At the r2SCAN+rVV10 level, InSbTe3 (#160) shows an average Bader volume of In of 20.3 Å3, an average Bader volume of Sb of 25.6 Å3 and an average Bader volume of Te of 38.2 Å3.
According to r2SCAN, Hf5TaCo6 (#71) has an average Bader volume of Hf of 13.9 Å3, an average Bader volume of Ta of 16.0 Å3 and an average Bader volume of Co of 17.0 Å3.
According to r2SCAN, Sc4AuGa3 (#123) has an average Bader volume of Sc of 11.9 Å3, an average Bader volume of Au of 28.0 Å3 and an average Bader volume of Ga of 25.2 Å3.
According to r2SCAN+U, CoSc2SnO6 (#146) has an average Bader volume of Co of 9.7 Å3, an average Bader volume of Sc of 8.5 Å3, an average Bader volume of Sn of 10.2 Å3 and an average Bader volume of O of 13.2 Å3.